First-principles data

formula	space group	system	measured	method	remark	result
Mn₂Ir₃Au₂	I4/mmm, tetragonal	-	-	r2SCAN meta-GGA	-	shear modulus μ 78 GPa; E 206 GPa
ThRh₃Au₂	P-3m1, trigonal	-	-	r2SCAN meta-GGA	-	calculated energy band gap 0.00 eV
AuGe7V16O48	P1	-	-	r2SCAN+U	-	volume 10.3 Å3/atom
Mn3ScN4	I4/mmm	-	-	r2SCAN meta-GGA	the magnetic order is undecided	total magnetic moment per atom 0.54 Bohr magnetons per atom
Y₂Ga₂Sb	R-3m, rhombohedral	-	-	r2SCAN meta-GGA	-	mean formation energy of a set of vacancies 2.18 eV
IrWTe₄	Pmn2₁, orthorhombic	-	-	r2SCAN+rVV10	-	formation energy -0.14 eV per atom
SiC	Pnma, orthorhombic	-	SiC (4H, P63mc): hole mass 1 m_e (density-of-states)	r2SCAN, averaged at 300 K, over all directions	-	average hole effective mass 1.34 m0
tetragonal ThAs₂	-	(001) facet	-	r2SCAN meta-GGA	on (001), N next to Th, H to As	r2SCAN dissociative adsorption energy of NH₃ (adjacent fragments) 0.29 eV
Zr₂Sn	Pnma, orthorhombic	-	-	r2SCAN meta-GGA	-	shear modulus μ 52 GPa; E 136 GPa
IrO2	Pbcn	-	-	r2SCAN meta-GGA	-	total magnetic moment per atom 0.00 Bohr magnetons per atom
MgO	Pm-3m, cubic	(100) facet	MgO (Fm-3m): work function 4.7 eV	r2SCAN meta-GGA	-	vacuum work function 1.94 eV
Ge₄SiSb₃	R3m, rhombohedral	-	-	optB86b-vdW	-	volume 27.4 Å3/atom